Simulation summary

We ran r2SCAN+rVV10 on the band of the umbrella of CH3 bonded to Si (3 modes per cell) at the reacting site before the step O-SiMe3* + ZrCp(NMe2)3 → O-Zr(C5H5)(NMe2)2* + SiMe3(NMe2) (earlier: SiMe3(NMe2) binds at O-H and loses NMe2 as HNMe2) on α-cristobalite SiO2(101) slab bearing 4.9 single silanols (≡Si-OH) per square nanometer of surface (slab model with a cell area of 1.6 nm²) (remark: such values missed their lab check in r2SCAN+rVV10) and found that its intensity-weighted mean harmonic frequency is 1272 cm⁻¹ and its harmonic frequency of the deuterated isotopologue (D replacing H) is 1013 cm⁻¹.
When the band of the twist of GeH2 bonded to two Ge (one mode per cell) at the reacting site after the step Ge2H6(g) → Ge2H5* + H* (at the two atoms of one dimer (bare Ge and bare Ge)) on bare Si(001)-2×1 (slab model with a cell area of 2.4 nm²) is calculated with DFT-PBEsol (remark: the product may have lower forms), the ω_harm is 584 cm⁻¹.
We ran r2SCAN+rVV10 on the band of the symmetric W-O stretch of O bonded to C and two W (mixed with the Mo-C stretch of C bonded to Mo and O; 2 modes per cell) at the reacting site after the step Mo(CO)6 → Mo(CO)5* + CO* on adsorbate-free W(110) (slab model with a cell area of 1.1 nm²) (remark: such values missed their lab check in r2SCAN+rVV10; the product may have lower forms) and found that its intensity-weighted mean harmonic frequency is 422 cm⁻¹.
We ran r2SCAN+rVV10 on the band of the symmetric Si-C stretch of CH3 bonded to Si (one mode per cell) at the reacting site after the step O-H* + SiMe3(NMe2) → O-SiMe3* + HNMe2 on hydroxylated (0001) face of La2O3 in the hexagonal phase with an areal density of 10.0 OH per nm² (slab model with a cell area of 1.2 nm²) (remark: such values missed their lab check in r2SCAN+rVV10; one of several forms of this termination; the product may have lower forms) and found that its ω_harm is 608 cm⁻¹ and its harmonic frequency of the deuterated isotopologue (D replacing H) is 540 cm⁻¹.
We ran rev-vdW-DF2 on the band of the in-plane vibration of H bonded to three Ru (the lower in wavenumber of 2 such; one mode per cell) at the reacting site after the step BH3 → BH2* + H* on adsorbate-free Ru(0001) (slab model with a cell area of 1.0 nm²) (remark: such values missed their lab check in r2SCAN+rVV10; the product may have lower forms) and found that its ω_harm is 676 cm⁻¹.
We ran PBEsol at r2SCAN's lattice on a N-for-O substitution next to a Ti-for-Hf substitution in ferroelectric orthorhombic HfO2 (charge +1, at a 3-fold site of O, C1 symmetry, local vibrational mode: the only one, mainly a stretch of O-N) (remark: its lab check passed, but had no case like this; may lie within the host's longitudinal optical band) and found that its harmonic vibrational wavenumber is 841 cm⁻¹.
We ran rev-vdW-DF2 on the band of the N-C stretch of CH3 bonded to N (mixed with the C-C stretch of CH3 bonded to C; the lower in wavenumber of 2 such; one mode per cell) at the reacting site after the step Hf(NEtMe)4 → Hf(NEtMe)3* + NEtMe* on bare (0001) surface of β-Si3N4 (slab model with a cell area of 1.5 nm²) (remark: such values missed their lab check in r2SCAN+rVV10; the product may have lower forms) and found that its ω_harm is 968 cm⁻¹.
We ran HSE06 at r2SCAN's lattice on antisite P on the In sublattice next to a Se-for-P substitution in ZB InP (charge +1, C3v symmetry, local vibrational mode: the highest of 5, 2-fold degenerate) and found that its harmonic mode frequency ω (64-site supercell, Brillouin zone sampled at one point) is 403 cm⁻¹.
When a P-for-N substitution next to a F interstitial in hexagonal GaN (charge -1, Cs symmetry, local vibrational mode: the 2nd highest of 9, mostly of atoms other than the defect's F) is calculated with DFT-r2SCAN (remark: the structure may be metastable in r2SCAN), the harmonic vibrational wavenumber is 801 cm⁻¹.
When an Al-for-Y substitution next to a N-for-O substitution in cubic Y2O3 (charge +4, C1 symmetry, local vibrational mode: the 5th highest of 6, mainly a stretch of O-Al) is calculated with DFT-r2SCAN (remark: its lab check passed, but had no case like this), the harmonic vibrational wavenumber is 719 cm⁻¹.
We ran HSE06 at r2SCAN's lattice on P on Ge's site next to P on Si's site in zinc-blende SiGe (F-43m) (an ordered alloy, charge 0, C3v symmetry, local vibrational mode: the only one, 2-fold degenerate) and found that its harmonic mode frequency ω (64-site supercell, Brillouin zone sampled at one point) is 473 cm⁻¹.
When the band of the Pt-O stretch of O bonded to Mo and Pt (mixed with the skeletal bend at Mo bonded to Cl, two O and three Pt; one mode per cell) at the reacting site after the step MoO2Cl2 → MoO2Cl* + Cl* on adsorbate-free Pt(111) (slab model with a cell area of 1.1 nm²) is calculated with r2SCAN+rVV10 (remark: such values missed their lab check in r2SCAN+rVV10; the product may have lower forms), the ω_harm is 366 cm⁻¹.
When a C-for-S substitution next to a Ti-for-Mo substitution in 2H-MoS2 (2H polytype, at the measured lattice, charge 0, Cs symmetry, local vibrational mode: the 3rd highest of 3) is calculated with DFT-HSE06 (remark: may lie within the host's longitudinal optical band), the harmonic vibrational wavenumber is 516 cm⁻¹.
We ran rev-vdW-DF2 on the band of the O-H stretch of OH bonded to Ga (one mode per cell) at the reacting site after the step O-H* + O-ZnEt* → (O)2Zn* + C2H6 (earlier: ZnEt2 binds at O-H and loses Et as C2H6) on amorphous InGaZnO4 with 6.9 OH per nm² (1.2 nm² cell) (remark: such values missed their lab check in r2SCAN+rVV10; one small patch, and a learned potential made the glass; the product may have lower forms) and found that its ω_harm is 3674 cm⁻¹.
When the band of the Al-N stretch of NH2 bonded to Al (the higher in wavenumber of 2 such; one mode per cell) at the reacting site before the step N-H* + HfCl4 → N-HfCl3* + HCl on AlN(10-10), with one NH2 on each top Al and one H on each top N (0.9 nm² cell) is calculated with HSE06-D3(BJ) (remark: less sure, as it couples to atoms that were held), the ω_harm is 767 cm⁻¹.
When a Ge-for-Zr substitution next to a Si-for-Zr substitution in monoclinic ZrO2 (P2_1/c, No. 14) (charge +1, C1 symmetry, local vibrational mode: the 3rd highest of 3) is calculated with RPBE at r2SCAN's lattice (remark: its lab check passed, but had no case like this; may lie within the host's longitudinal optical band), the harmonic vibrational wavenumber is 795 cm⁻¹.
We ran RPBE at r2SCAN's lattice on a substitutional Ge dopant next to a native C interstitial in cubic diamond (C) (charge +1, C1 but nearly Cs symmetry, local vibrational mode: the highest of 3 found about its light atoms, mainly a stretch of C-C) and found that its harmonic vibrational wavenumber is 1870 cm⁻¹.
We ran rev-vdW-DF2 on the band of the rock of CH3 bonded to Mo and Si (the 2nd highest in wavenumber of 3 such; 2 modes per cell) at the reacting site before the step Cl* + SiMe3* → SiMe3Cl (earlier: SiMe3Cl dissociates at its bond to Cl) on adsorbate-free Mo(110) (slab model with a cell area of 1.1 nm²) (remark: such values missed their lab check in r2SCAN+rVV10) and found that its intensity-weighted mean harmonic frequency is 746 cm⁻¹.
We ran DFT-r2SCAN on Mg on Zn's site next to interstitial Li in wurtzite ZnO (P63mc) (charge +1, Cs symmetry, local vibrational mode: the 4th highest of 5, in a phonon gap) (remark: its lab check passed, but had no case like this) and found that its harmonic vibrational wavenumber is 309 cm⁻¹ and its vibrational frequency in the harmonic approximation with magnesium-26 rather than magnesium-24 in the defect center is 304 cm⁻¹.
When a B-for-C substitution next to a H interstitial in 3C-SiC (3C polytype, charge 0, C2v symmetry, local vibrational mode: the 3rd highest of 3, in a phonon gap) is calculated with RPBE at r2SCAN's lattice (remark: its lab check passed, but had no case like this), the harmonic vibrational wavenumber is 717 cm⁻¹.
We ran HSE06 at r2SCAN's lattice on a missing Ga atom next to a H interstitial in 3C-GaP (charge -2, C3v symmetry, local vibrational mode: the 2nd highest of 3, a bend or wag of H across its bond to P, 2-fold degenerate) and found that its harmonic mode frequency ω (64-site supercell, Brillouin zone sampled at one point) is 652 cm⁻¹.
When O on As's site next to Si on As's site in zinc-blende GaAs (F-43m) (charge 0, Cs symmetry, local vibrational mode: the highest of 6) is calculated with PBEsol at r2SCAN's lattice, the harmonic mode frequency ω (64-site supercell, Brillouin zone sampled at one point) is 407 cm⁻¹.
When N on Se's site next to a vacancy of Se in 2H-WSe2 (P63/mmc) (2H polytype, at the measured lattice, charge 0, C1 but nearly C3v symmetry, local vibrational mode: the highest of 3, mainly a stretch of W-N) is calculated with DFT-HSE06, the harmonic vibrational wavenumber is 707 cm⁻¹.
When the band of the bend of SH bonded to Zn (one mode per cell) at the reacting site before the step S-H* + HfCl4 → S-HfCl3* + HCl on zincblende ZnS(110) surface with one H2S adsorbed per surface Zn atom and 1/3 of the molecules dissociated to SH + H (slab model with a cell area of 1.2 nm²) is calculated with rev-vdW-DF2, the ω_harm is 565 cm⁻¹.